At the B3LYP-D4/C-PCM level, the second intermediate in the aqueous cleavage of the Si-O bond of Si(OSiH3)3-OH (a cluster model of SiO2) by H3PO4 (3 further explicit waters, etchant at 1 mol/L, associative path; at this point: adduct) shows an interatomic distance r(Si-O) for the bond to the departing group of 2.002 Å.
At the ωB97X-D3(BJ) level, the product complex of the gas-phase silylation Rh(C2H4)2(acac) + Si2H6 → Rh(C2H4)2(SiH3) + SiH3OC(CH3)(CHC(CH3)(O)) (singlet; acac: acetylacetonate) shows a d(Si–O) for the bond formed by the reaction of 1.78 Å and a MBO of the Si–O bond that forms in the reaction of 1.55.
According to B3LYP-D4/C-PCM, the first transition state in the aqueous cleavage of the Si-O bond of Si(OH)2-O in the ring Si(OH)2O(Si(OH)2O)2 (a cluster model of strained SiO2) by acid hydrolysis with H3O⁺ (3 further explicit waters, etchant at 1 mol/L, associative path; at this point: Si-O forms) has an interatomic distance r(Si-O) for the bond to the departing group of 1.675 Å, an unsigned wavenumber of the imaginary mode of 101 1/cm, a length of the forming Si–O bond of 2.269 Å and an angle θ between the incipient bond and the bond to the leaving group (LG) of 178 deg.
At the B3LYP-D4/C-PCM level, the intermediate in the aqueous cleavage of the Si-O bond of Si(CH3)(OH)2-OSiH3 (a cluster model of a low-k organosilicate) by NH2O⁻ (3 further explicit waters, etchant at 1 mol/L, associative path; at this point: adduct) shows an interatomic distance r(Si-O) for the bond to the departing group of 1.772 Å.
At the B3LYP-D4/C-PCM level, the second transition state in the aqueous cleavage of the Si-O bond of Si(OSiH3)3-OH (a cluster model of SiO2) by HF with acetic acid (3 further explicit waters, etchant at 1 mol/L, its parts already together, associative path; at this point: H transfer) shows an interatomic distance r(Si-O) for the bond to the departing group of 1.703 Å and an unsigned wavenumber of the imaginary mode of 471 1/cm.
According to B3LYP-D4/C-PCM, the SiO2 model cluster SiF3-OSi(OH)3 at the second intermediate of its silicon–oxygen bond cleavage by NH3 in aqueous medium (3 further explicit waters, etchant at 1 mol/L, associative path; at this point: adduct) has an interatomic distance r(Si-O) for the bond to the departing group of 1.707 Å, a Si–N bond distance (new bond) of 1.958 Å and a bond angle between the newly attached and departing groups of 179 deg.
According to B3LYP-D4/C-PCM, the fourth transition state in the aqueous cleavage of the Si-O bond of SiF3-OSi(OH)2F (a cluster model of SiO2) by H3PO4 (3 further explicit waters, etchant at 1 mol/L, associative path; at this point: Si-O breaks and H transfer) has an interatomic distance r(Si-O) for the bond to the departing group of 2.567 Å and an unsigned wavenumber of the imaginary mode of 348 1/cm.
According to B3LYP-D4/C-PCM, the second intermediate in the aqueous cleavage of the Si-O bond of Si(OSiH3)(OH)2-OSiH3 (a cluster model of SiO2) by NH3 (3 further explicit waters, etchant at 1 mol/L, associative path; at this point: adduct) has an interatomic distance r(Si-O) for the bond to the departing group of 1.727 Å, a Si–N bond distance (new bond) of 1.967 Å and a bond angle between the newly attached and departing groups of 90 deg.
According to ωB97X-D3(BJ), the product complex of the gas-phase reaction Al(CH3CH(CH3)O)(CH3)2 + Si(OH)(OSiH3)3 → Al(CH3)2(OH) + Si(OSiH3)3(OCH(CH3)2) (singlet; second reactant: a molecular model of a lone silanol; surface modeled: silica) has a d(Si–O) for the bond formed by the reaction of 1.68 Å and a MBO of the Si–O bond that forms in the reaction of 0.94.
At the B3LYP-D4/C-PCM level, the second intermediate in the aqueous cleavage of the Si-O bond of SiF3-OAs(OH)2 (a cluster model of arsenic-doped oxide) by HF with H3O⁺ (3 further explicit waters, etchant at 1 mol/L, its parts already together, associative path; at this point: adduct) shows an interatomic distance r(Si-O) for the bond to the departing group of 1.712 Å.
At the B3LYP-D4/C-PCM level, the first intermediate in the aqueous cleavage of the Si-O bond of SiH(OSiH3)2-OSiH3 (a cluster model of hydrogen silsesquioxane) by HF with H3O⁺ (3 further explicit waters, etchant at 1 mol/L, its parts already together, associative path; at this point: adduct) shows an interatomic distance r(Si-O) for the bond to the departing group of 1.668 Å, a Si–F bond distance (new bond) of 1.699 Å and a bond angle between the newly attached and departing groups of 95 deg.
At the ωB97X-D3(BJ) level, gaseous Si(OEt)3⁺ (singlet, cation of: triethoxosilicon) shows a Si–O distance (center to ligand) of 1.564 Å and a bond angle ∠(O–Si–O) of 120 deg.